DFT results

Sc₂CoCu (No. 123); DFT-r2SCAN; Sc 3d projected DOS at the Fermi level (states/eV per Sc atom) 0.52; Co 3d projected DOS at the Fermi level (states/eV per Co atom) 0.23; Cu 3d projected DOS at the Fermi level (states/eV per Cu atom) 0.089
Ta₃Nb₂Mo (No. 11); DFT-r2SCAN; electronic density of states N(EF) with SO coupling 1.00 per eV per atom
YIr2Ga2 (I4/mmm); DFT-r2SCAN; ħω_p (intraband, unscreened) 4.81 eV; unscreened plasma energy (minimum over polarisation directions) 4.13 eV; lowest bulk plasmon energy 14.74 eV; solar absorptivity of the opaque material 46 %; T_lum (film thickness 10 nm) 25 %; hyperbolic bandwidth 0.00 eV
C₁₃H₁₃OP (No. 7); r2SCAN+rVV10 shifted to the HSE06 gap; refractive index along c* at a wavelength of 589 nm 1.64; n (E ∥ b, λ = 589 nm) 1.86; refractive index na at 589 nm 1.98
TaVMo₂B₄ (No. 38); DFT-r2SCAN; mean net atomic charge of Ta from Bader analysis 1.34 e; mean net atomic charge of V from Bader analysis 1.16 e; mean net atomic charge of Mo from Bader analysis 0.59 e; mean net atomic charge of B from Bader analysis -0.92 e
Ir₂B₃ (No. 194); DFT-r2SCAN; R at λ = 450 nm 52 %; R at λ = 550 nm 54 %; R at λ = 633 nm 54 %; R at λ = 650 nm 54 %
Y₆Ni₂Zn (No. 71); DFT-r2SCAN; intraband plasma frequency 1.76 eV; Fermi-surface rms average of vF 1.82 ×10⁵ m/s; product of resistivity and mean free path 31.5 ×10⁻¹⁶ Ω m²; smallest intraband plasma frequency 1.44 eV; max. plasma freq. 1.98 eV; best-axis ρλ 26.0 ×10⁻¹⁶ Ω m²
Sc₈Ge₃SbTe₄ (No. 166); DFT-r2SCAN; volume-specific absorption cross-section σ_abs/V of a small sphere in H₂O (400–700 nm) 14 μm²/μm³; volume-specific absorption cross-section σ_abs/V of a small sphere in H₂O (700–1350 nm) 4.0 μm²/μm³